First-principles data

At the transition-state theory on r2SCAN+rVV10 level, one He atom in hydrogenated amorphous silicon carbonitride (SiCN:H) with 39% H (modelled as Si36N22C28H54) (at one cell's bottleneck, in a ring of 12 Si, 5 C and 7 N atoms, centred 1.76 Å from the nearest atom of the undisturbed glass, closest contact He to H 1.93 Å) (remark: not checked against measurements; the glass is a bond-switching model; uncertain by an order of magnitude or more; a real film may be far more permeable) shows a log10 of the permeability in mol/(m s Pa) (that cell's, dilute gas, 25 °C) of -20.6, a log10 of the permeability in mol/(m s Pa) (that cell's, dilute gas, 200 °C) of -17.8 and a log10 of the permeability in mol/(m s Pa) (that cell's, dilute gas, 400 °C) of -16.4.
At the rev-vdW-DF2//r2SCAN+rVV10 level, the reaction Si-H* + MoCp2H2 → Si-MoH2(C5H5)* + CpH (MoCp2H2 = bis(cyclopentadienyl)dihydridomolybdenum) on Si(100)-(2×1), with one H on each dimer atom (1.18 nm² cell) (remark: not checked against measurements) shows a reaction energy (from the separated reactants to the adsorbed products) of 0.61 eV, a reaction energy (from the separated reactants to the separated products) of 1.87 eV, a reaction energy (from the separated reactants to the separated products, with the surface annealed) of 0.72 eV and a desorption energy of the gaseous product of 1.26 eV.
At the RPBE level, the Σ13 (320)[001] symmetric tilt grain boundary in rock-salt HfN (remark: not checked against measurements; the work of separation may be too high; may not be converged) shows a work of separation of 1.83 J/m².
At the PBEsol (partly with r2SCAN force constants) + T-matrix and Boltzmann transport level, a substitutional C impurity at the B site (C_B) in cubic boron phosphide (charge +1, no free-carrier scattering, 1e20 defects/cm³) (remark: the same calculation in r2SCAN missed its lab check on dopants that give free carriers) shows a reduction of the lattice thermal conductivity at 300 K of 5.9 % and an added thermal resistivity at 300 K of 0.13 m K/kW.
At the r2SCAN level, a Zn atom (bonded to 4 O; 2.24 Å from the defect) at interstitial H (charge +1; as a hydroxyl; nearest metals Zn at 2.2 Å, Zn at 2.4 Å, Zn at 2.5 Å, In at 2.6 Å and In at 2.7 Å) in amorphous oxide of In and Zn in the atomic ratio 1:1 (remark: such values missed their lab check; a learned potential made the glass; includes a lasting rearrangement of the glass) shows a quadrupole coupling C_Q of ⁶⁷Zn of 18.2 MHz and a field-gradient asymmetry η of 0.65.
According to HSE06 on r2SCAN geometries, a Ga atom (bonded to 4 O; to 5 O without the defect; 2.20 Å from the defect) at an O vacancy holding one H (charge +1; as H on metal; the missing O was bonded to 1 In, 2 Ga and 1 Zn; nearest metals Ga at 1.9 Å, Ga at 2.2 Å, In at 2.3 Å, Zn at 2.5 Å and Ga at 3.0 Å) in amorphous InGaZnO4 of low density (4.75 g/cm³) (remark: such values missed their lab check; a learned potential made the glass) has a quadrupole coupling C_Q of ⁷¹Ga of -28.1 MHz.
At the rev-vdW-DF2//r2SCAN+rVV10 level, the reaction Al* + 3 F* + SiCl4(g) → Al vacancy + AlF2Cl(g) + SiFCl3(g) at a top Al atom (originally bonded to 5 F) on 5-fold site of α-AlF3(01-12) (1.92 nm² cell) (remark: r2SCAN+rVV10 missed its lab check on which materials etch) shows an overall reaction energy per atom removed of 4.51 eV.
At the DD-r2SCAN level, a complex of a H interstitial defect and a N vacancy (H_i–V_N) in wurtzite gallium nitride (net spin 1 μB at charge +1 and 0 μB at charge 0) (remark: one charge is never the lowest (negative U)) shows a mass-weighted displacement ΔQ between the charge states (+1/0) of 3.31 amu^½ Å and a largest displacement of an atom between the charge states (+1/0) of 0.43 Å.
According to HSE06 (partly with r2SCAN force constants) + T-matrix and Boltzmann transport, O on C's site in 3C-SiC (F-43m) (charge +2, no free-carrier scattering) (remark: the same calculation in r2SCAN missed its lab check on dopants that give free carriers; the defect's scattering is probably a little low; may not be converged in the phonon mesh) has a threshold defect concentration (lowering the lattice thermal conductivity at 300 K by 10%) of 7.2e+18 cm⁻³ and a threshold defect concentration (lowering the lattice thermal conductivity at 300 K by 50%) of 1.5e+20 cm⁻³.
At the r2SCAN-D4/SMD//B3LYP-D4 level, the aqueous cleavage of the Si-O bond of SiF2-O in the ring SiF2O(SiH2O)4 (a cluster model of SiO2) by OH⁻ (3 further explicit waters, etchant at 1 mol/L, associative path) (remark: this method missed its lab check; no saddle was found, so a constrained structure stands in for it) shows a Gibbs energy of the first transition state relative to the separated reactants (Si-O forms and H transfer, 25 °C) of 33.2 kJ/mol.
According to r2SCAN+rVV10, atomic O adsorbed on β-Si3N4(0001) with 6.0 Cl and 6.0 NH per nm² (coverage 0.67 per nm²) (remark: at best metastable, as a reacted form is lower in r2SCAN+rVV10; a bond of the surface opens) has a shortest bond from adsorbate O to surface Si of 1.64 Å and a shortest bond from adsorbate O to surface N of 1.43 Å.
At the r2SCAN on r2SCAN+rVV10 geometries level, La_Hf–V_O complex at the 180° (100) domain wall in orthorhombic Pca2_1 Hf0.5Zr0.5O2 (with the tetragonal pattern reversed and the polar layers in register, cations ordered in planes that alternate along c, charge +1, defect at (0, 0, 0) and (-0.25, -0.25, -0.25) of the non-polar parent's cell, 3-fold O site, one defect per 51 Å² of wall) (remark: not checked against measurements; the defect changes its form as the wall passes; uncorrected for its images' field, which can attract the wall) shows a size of its energy difference between the two domains of 1.510 eV.
According to HSE06//r2SCAN+rVV10, hydroxylated rutile SnO2(110), with 4.7 terminal OH and 4.7 bridging OH per nm², after replacing 7.0 OH per nm² by Cl (1.29 nm² cell) (remark: sensitive to the slab's thickness) has a highest occupied level of the slab's upper half (relative to vacuum) of -7.66 eV and a lowest unoccupied level of the slab's upper half (relative to vacuum) of -6.04 eV.
According to CCSD(T)//PBE0-D3(BJ), the gas-phase reaction Al(C2H5)2(dmap) → Al(C2H5)2 + dmap (dmap: 1-dimethylamino-2-propoxide) (remark: not checked against measurements) has a reaction enthalpy at 298 K of 593.6 kJ/mol.
At the HSE06 on r2SCAN geometries level, amorphous Ga2O3 with one added Ru atom (charge +1, Fermi level at mid-gap, mean over cells' lowest sites) (remark: not checked against measurements; a learned potential made the glass; an electronic state is unsure) shows a solution energy (against a free Ru atom) of -4.46 eV.
At the RPBE on r2SCAN geometries level, amorphous Ta50N32O18 with one added Rh atom (relaxed from the largest voids, mean over sites) (remark: the same calculation in r2SCAN missed its lab check; a learned potential made the glass; the glass settled further at some sites; other atoms move most in some hops; single hops understate the barrier to diffusion) shows a barrier of the easiest single hop of 1.77 eV and a solution energy at the easiest hop's saddle (against bulk Rh) of 1.84 eV.
According to HSE06 on r2SCAN+rVV10 geometries, a slab model of the monoclinic Hf0.5Zr0.5O2 (110) surface (P21/c, free-standing, 8 cation layers) (Hf and Zr in alternate planes, at +1.5% biaxial strain, bare) (remark: not checked against measurements) has a surface energy (mean of both faces, relative to the equally strained crystal) of 1.40 J/m², an energy relative to the bulk monoclinic (P21/c) phase without strain of 441.6 meV per cation, an energy of the equally strained crystal that it was cut from relative to the bulk monoclinic (P21/c) phase without strain of 12.6 meV per cation and a magnitude of the difference between its faces' vacuum levels of 0.02 eV.
At the r2SCAN-D4//ωB97X-D3(BJ) level, the SbBr⁺ + H + 2e⁻ channel in electron ionization of gaseous SbHBr (remark: not checked against measurements) shows a thermochemical threshold energy at 0 K of 10.77 eV.
At the r2SCAN level, an O atom (bonded to 1 In and 2 Ga at 1.82 to 2.16 Å) (the higher in coupling of 2 such) in amorphous oxide of In and Ga in the atomic ratio 1:1 (defect-free, quenched sample 1) (remark: such values missed their lab check; a learned potential made the glass) shows a quadrupole coupling C_Q of ¹⁷O of 5.57 MHz and a field-gradient asymmetry η of 0.36.
According to HSE06, a complex of an O vacancy and a substitutional B impurity at the Si site (V_O–B_Si) in sinoite (disilicon dinitride oxide) (charge 0, spin 1/2, about C1 symmetry) has a net spin on all the B atoms of 0.02 electrons, a net spin on all the N atoms of 0.27 electrons, a net spin on all the O atoms of 0.03 electrons and a net spin on all the Si atoms of 0.68 electrons.
At the rev-vdW-DF2 level, an ordered monolayer of the thiol C2H6S (R-SH → RS* + H*, R = ethyl, H* on a surface anion) on adsorbate-free monoclinic ZrO2(-111) surface (4.51 molecules per nm², 2 per cell) (remark: this kind of calculation missed its lab check; such changes were mostly too negative; protons moved, so the layer isn't quite the equation's product) shows a change in work function on coating (the step in the vacuum level, with no band bending) of -1.44 eV.
At the PBEsol on rescaled r2SCAN geometries level, a freestanding 0.79-nm-thick (001)-oriented thin film of dimolybdenum nitride (Mo2N) (I41/amd) (12 atomic layers) (remark: this method missed its lab check on elements' work functions) shows a work function of 3.88 eV.
At the r2SCAN level, Al solute atom at a CSL interface of Cu(111) and Mo(110) (one solute atom per 1.11 nm², matched at 10:8 surface cells, rotated by 5.3°, Mo strained by 0.3% and -1.7%) (remark: not checked against measurements; an idealized interface, with no sites tried inside the Mo; the conductor would break within itself first) shows a free-surface segregation energy from a substitutional site in bulk Cu (negative if bound) (solute on the Cu fracture surface) of -0.18 eV.
According to r2SCAN + T-matrix and Boltzmann transport, Fe on Al's site in wurtzite AlN (P63mc) (charge -1, 4 unpaired electrons, no free-carrier scattering, averaged over directions) (remark: this method missed its lab check on dopants that give free carriers; the defect's scattering is probably a little low; leaves out scattering by the defect's spin or reorientation) has a threshold defect concentration (lowering the lattice thermal conductivity at 300 K by 10%) of 4e+18 cm⁻³ and a threshold defect concentration (lowering the lattice thermal conductivity at 300 K by 50%) of 7.2e+19 cm⁻³.